## hexagonal Mg5In in P-62m, hexagonal, (0001) in-plane biaxial strain of +2.4%, no out-of-plane cell relaxation
PET-MAD-S 1.6 (machine-learned potential) results
energy difference ΔE with respect to the unstrained lattice: 7.507 meV atom⁻¹
direction-averaged in-plane stress σ_ip (positive for tension): 2.110 GPa

## rutile GeO2 in P42/mnm, +2.4% biaxial strain in the (001) plane
MACE-MPA-0 (machine-learned potential) results
energy difference ΔE with respect to the unstrained lattice: 10.02 meV atom⁻¹
direction-averaged in-plane stress σ_ip (positive for tension): 6.396 GPa

## Ga4Al3As7 in Cm, +2.4% biaxial strain in the (100) plane
GFN1-xTB (tight binding) results
energy difference ΔE with respect to the unstrained lattice: 9.106 meV atom⁻¹
direction-averaged in-plane stress σ_ip (positive for tension): 2.553 GPa

## Ge3N4 in P31c, +1% biaxial strain in the (0001) plane
DFT-LDA results
energy difference ΔE with respect to the unstrained lattice: 2.718 meV atom⁻¹
direction-averaged in-plane stress σ_ip (positive for tension): 3.630 GPa

## cubic ZrPtSi in F-43m, cubic, (001) in-plane biaxial strain of -1.5%, no out-of-plane cell relaxation
GGA-PBE results
energy difference ΔE with respect to the unstrained lattice: 10.06 meV atom⁻¹
direction-averaged in-plane stress σ_ip (positive for tension): -5.525 GPa

## Ga8P3NAs4 in R3m, +1.5% biaxial strain in the (0001) plane
PBEsol+D3 results
remark: doubtful: it includes the strain energy of another functional's geometry
energy difference ΔE with respect to the unstrained lattice: 0.061 meV atom⁻¹

## zinc-blende cadmium telluride, -1.2% isotropic strain within the (001) plane
GGA-PBE results
energy difference ΔE with respect to the unstrained lattice: 1.441 meV atom⁻¹
direction-averaged in-plane stress σ_ip (positive for tension): -0.465 GPa

## tetragonal Mg2HgSeTe2 in I-4m2, tetragonal, +1.2% isotropic strain within the (001) plane
PET-MAD-S 1.6 (machine-learned potential) results
energy difference ΔE with respect to the unstrained lattice: 0.982 meV atom⁻¹
direction-averaged in-plane stress σ_ip (positive for tension): 0.405 GPa

## monoclinic MnFe3 in C2/m, monoclinic, -1% isotropic strain within the (001) plane
PET-OMat-S (machine-learned potential) results
energy difference ΔE with respect to the unstrained lattice: 1.062 meV atom⁻¹
direction-averaged in-plane stress σ_ip (positive for tension): -1.104 GPa

## tetragonal CdMg2ZnTe4 in P-42m, tetragonal, uniaxially strained by -1% along [100]
GGA-PBEsol results
energy difference ΔE with respect to the unstrained lattice: 0.263 meV atom⁻¹
uniaxial stress (tension positive): -0.240 GPa

## hexagonal ordered Na0.5Li0.5S in P6_3/mmc, hexagonal, (0001) in-plane biaxial strain of +3%, no out-of-plane cell relaxation
PET-OMAD-S (machine-learned potential) results
energy difference ΔE with respect to the unstrained lattice: 7.826 meV atom⁻¹
direction-averaged in-plane stress σ_ip (positive for tension): 2.069 GPa

## rhombohedral ordered AlAs0.5Sb0.5 in R3m, rhombohedral, -0.75% isotropic strain within the (0001) plane
r²SCAN results
energy difference ΔE with respect to the unstrained lattice: 1.367 meV atom⁻¹
direction-averaged in-plane stress σ_ip (positive for tension): -1.082 GPa

## cubic PaIr3 in Pm-3m, cubic, +1.2% isotropic strain within the (001) plane
PET-MAD-S 1.6 (machine-learned potential) results
energy difference ΔE with respect to the unstrained lattice: 6.907 meV atom⁻¹
direction-averaged in-plane stress σ_ip (positive for tension): 5.178 GPa

## orthorhombic ordered GeS0.5Se0.5 in Pmn2_1, orthorhombic, +1.5% isotropic strain within the (010) plane
rev-vdW-DF2 results
energy difference ΔE with respect to the unstrained lattice: 2.584 meV atom⁻¹
direction-averaged in-plane stress σ_ip (positive for tension): 1.310 GPa

## orthorhombic ordered NiGe0.25Si0.75 in Amm2, orthorhombic, +1.5% isotropic strain within the (001) plane
MACE-MPA-0 (machine-learned potential) results
energy difference ΔE with respect to the unstrained lattice: 4.443 meV atom⁻¹
direction-averaged in-plane stress σ_ip (positive for tension): 3.884 GPa

## Ga2BAs3 in Imm2, -3% biaxial strain in the (010) plane
DFT-LDA results
energy difference ΔE with respect to the unstrained lattice: 22.05 meV atom⁻¹
direction-averaged in-plane stress σ_ip (positive for tension): -6.447 GPa

## rhombohedral Li2TaNbO6 in R-3, rhombohedral, -2% isotropic strain within the (10-10) plane
MACE-MPA-0 (machine-learned potential) results
energy difference ΔE with respect to the unstrained lattice: 8.352 meV atom⁻¹
direction-averaged in-plane stress σ_ip (positive for tension): -6.132 GPa

## tetragonal Ba4Hf2ZrTiO12 in I4mm, tetragonal, ε = -1.5% along [100], all other strain components zero
GGA-PBE results
energy difference ΔE with respect to the unstrained lattice: 3.357 meV atom⁻¹
uniaxial stress (tension positive): -4.756 GPa

## hexagonal SrLiSn in P6_3/mmc, hexagonal, +0.5% isotropic strain within the (0001) plane
MACE-MPA-0 (machine-learned potential) results
energy difference ΔE with respect to the unstrained lattice: 0.335 meV atom⁻¹
direction-averaged in-plane stress σ_ip (positive for tension): 0.367 GPa

## trigonal Al3PAs2 in P3m1, trigonal, +1.5% isotropic strain within the (11-20) plane
PET-MAD-S 1.6 (machine-learned potential) results
energy difference ΔE with respect to the unstrained lattice: 4.791 meV atom⁻¹
direction-averaged in-plane stress σ_ip (positive for tension): 2.252 GPa

## orthorhombic PZO (PbZrO3) in Amm2, orthorhombic, -2.4% isotropic strain within the (001) plane
GGA-PBE results
energy difference ΔE with respect to the unstrained lattice: 14.09 meV atom⁻¹
direction-averaged in-plane stress σ_ip (positive for tension): -6.324 GPa

## AuBe5-type ZrNi5 in F-43m, cubic, (111) in-plane biaxial strain of +2.4%, no out-of-plane cell relaxation
SevenNet-l3i5 (machine-learned potential) results
energy difference ΔE with respect to the unstrained lattice: 18.51 meV atom⁻¹
direction-averaged in-plane stress σ_ip (positive for tension): 9.317 GPa

## orthorhombic FePtPdNi in Pmmm, orthorhombic, +1% isotropic strain within the (001) plane
EAM (force field) results
energy difference ΔE with respect to the unstrained lattice: 1.288 meV atom⁻¹
direction-averaged in-plane stress σ_ip (positive for tension): 1.562 GPa

## cubic tin(II) telluride, +1% isotropic strain within the (001) plane
DFT-LDA results
energy difference ΔE with respect to the unstrained lattice: 2.665 meV atom⁻¹
direction-averaged in-plane stress σ_ip (positive for tension): 1.386 GPa